crystal; case; theory; quadrupole coupling eQVzz/h of ⁶⁹Ga [MHz]; net spin on the atom (in its Voronoi cell) [electrons]
GaN; Cd–Fe complex (Cd_Ga–Fe_Ga), charge -1, spin 5/2, about Cs symmetry, nucleus: Ga with 4 N at 1.94 to 1.95 Å, 3.17 Å from the atom with the most spin, mean of 2 alike, the lower in isotropic coupling's size of 2 such; PBEsol on HSE06 geometries; 2.44; 0.012